rhombohedral Ba₂SrRuSe₆ (No. 148) by r²SCAN (remark: doubtful) => ΔEf -1.27 eV per atom
trigonal LiRhTe₂ (No. 164) by SCAN+rVV10 => ΔEf -0.71 eV per atom
orthorhombic barium magnesium fluoride (No. 63) by PET-MAD-S 1.6 (machine-learned potential) => ΔEf -4.05 eV per atom
monoclinic MgSn₂HgTe₄ (No. 10) by PET-OMat-S (machine-learned potential) => ΔEf -0.35 eV per atom